First-principles data

When an O atom (bonded to 2 In and 2 Zn; 3.13 Å from the defect) at an O vacancy holding two H (charge 0; as two H on metals; the missing O was bonded to 2 In and 2 Zn; nearest metals Zn at 2.0 Å, In at 2.1 Å, In at 2.2 Å, Zn at 2.5 Å and Zn at 3.4 Å) in amorphous In-Ga-Zn oxide (In:Ga:Zn = 2:1:1) is calculated with HSE06 on r2SCAN geometries (remark: such values missed their lab check; a learned potential made the glass; the sign means little, as η is near 1), the ¹⁷O quadrupolar coupling constant C_Q is -2.18 MHz.
We ran r²SCAN on an O atom (bonded to 2 In and 1 Ga; 3.20 Å from the defect) at an O vacancy holding one H (charge -1; as H on metal; the missing O was bonded to 2 Ga and 1 Zn; nearest metals Zn at 1.6 Å, Ga at 1.8 Å, Ga at 1.9 Å, Zn at 3.2 Å and In at 3.3 Å) in am-InGaZnO4 (remark: such values missed their lab check; a learned potential made the glass; it may ionize in a larger cell; metals trap two of the electrons, and in HSE06 such forms are almost never as stable as charge +1; the sign means little, as η is near 1) and found that its ¹⁷O quadrupolar coupling constant C_Q is 3.78 MHz and its quadrupolar asymmetry is 0.99.
We ran LAK on r2SCAN geometries on an O atom (bonded to 1 In and 3 Zn at 1.88 to 2.25 Å) in amorphous In-Zn-O with In:Zn = 2:1 (defect-free, quenched sample 2) (remark: such values missed their lab check; a learned potential made the glass) and found that its ¹⁷O quadrupolar coupling constant C_Q is 2.16 MHz.
We ran LAK on r2SCAN geometries on an O atom (bonded to 1 In and 3 Ga at 1.90 to 2.29 Å) in amorphous 2:2:1 indium-gallium-zinc oxide (defect-free, quenched sample 5) (remark: such values missed their lab check; a learned potential made the glass) and found that its ¹⁷O quadrupolar coupling constant C_Q is -1.37 MHz.
We ran LAK on r2SCAN geometries on an O atom (bonded to 2 In and 1 Zn; 2.72 Å from the defect) at an O vacancy holding two H (charge 0; as two H on metals; the missing O was bonded to 2 In, 1 Ga and 1 Zn; nearest metals In at 2.1 Å, In at 2.1 Å, Ga at 2.3 Å, Zn at 2.8 Å and Ga at 3.3 Å) in amorphous In-Ga-Zn oxide (In:Ga:Zn = 3:1:2) (remark: such values missed their lab check; a learned potential made the glass; includes a lasting rearrangement of the glass) and found that its ¹⁷O quadrupolar coupling constant C_Q is 2.93 MHz.
When an O atom (bonded to 1 Ga and 2 Zn at 1.85 to 1.90 Å) in amorphous Ga-Zn-O with Ga:Zn = 2:1 (defect-free, quenched sample 1) is calculated with HSE06 on r2SCAN geometries (remark: such values missed their lab check; a learned potential made the glass), the ¹⁷O quadrupolar coupling constant C_Q is 5.29 MHz.
When an O atom (neighbours Zn at 1.83 Å (which has 3 O), Zn at 1.92 Å (4 O), In at 2.12 Å (6 O), Zn at 2.50 Å (5 O); 3.26 Å from the defect) at an O vacancy holding one H (charge +1; as H on metal; the missing O was bonded to 1 In and 2 Zn; nearest metals Zn at 1.8 Å, In at 2.0 Å, Zn at 3.0 Å, Zn at 3.1 Å and Ga at 3.1 Å) in amorphous 1:1:4 indium-gallium-zinc oxide is calculated with HSE06 on r2SCAN geometries (remark: such values missed their lab check; a learned potential made the glass), the ¹⁷O quadrupolar coupling constant C_Q is 3.95 MHz and the quadrupolar asymmetry is 0.21.
We ran r²SCAN on an O atom (bonded to 2 In and 1 Ga; to 3 In and 1 Ga without the defect; 3.72 Å from the defect) at interstitial H (charge +1; as a hydroxyl; nearest metals In at 2.5 Å, In at 2.7 Å, In at 2.7 Å, In at 2.9 Å and In at 3.2 Å) in amorphous In-Ga-O with In:Ga = 3:1 (remark: such values missed their lab check; a learned potential made the glass) and found that its ¹⁷O quadrupolar coupling constant C_Q is 5.88 MHz and its quadrupolar asymmetry is 0.35.
We ran r²SCAN on an O atom (bonded to 2 In and 2 Zn at 2.02 to 2.26 Å) in amorphous 4:2:3 indium-gallium-zinc oxide (defect-free, quenched sample 3) (remark: such values missed their lab check; a learned potential made the glass) and found that its ¹⁷O quadrupolar coupling constant C_Q is -1.41 MHz and its quadrupolar asymmetry is 0.10.
When an O atom (bonded to 2 In and 1 Ga at 1.83 to 2.27 Å) in amorphous 1:2:1 indium-gallium-zinc oxide (defect-free, quenched sample 3) is calculated with LAK on r2SCAN geometries (remark: such values missed their lab check; a learned potential made the glass), the ¹⁷O quadrupolar coupling constant C_Q is 3.70 MHz.
We ran HSE06 on r2SCAN geometries on an O atom (bonded to 2 In and 2 Zn; 3.97 Å from the defect) at an O vacancy holding one H (charge -1; as H on metal; the missing O was bonded to 1 In and 3 Zn; nearest metals In at 1.9 Å, Zn at 1.9 Å, Zn at 2.3 Å, Zn at 2.4 Å and Zn at 3.6 Å) in amorphous In-Zn oxide (In:Zn = 1:2) (remark: such values missed their lab check; a learned potential made the glass; it may ionize in a larger cell; metals trap two of the electrons, and in HSE06 such forms are almost never as stable as charge +1) and found that its ¹⁷O quadrupolar coupling constant C_Q is 4.03 MHz.
We ran r²SCAN on an O atom (bonded to 2 In and 2 Ga; 2.54 Å from the defect) at interstitial H (charge -1; as a hydroxyl; nearest metals Zn at 2.4 Å, Ga at 2.5 Å, In at 2.7 Å, In at 2.7 Å and In at 2.7 Å) in amorphous 2:1:3 indium-gallium-zinc oxide (remark: such values missed their lab check; a learned potential made the glass; metals trap two of the electrons, and in HSE06 such forms are almost never as stable as charge +1; includes a lasting rearrangement of the glass) and found that its ¹⁷O quadrupolar coupling constant C_Q is 1.83 MHz and its quadrupolar asymmetry is 0.63.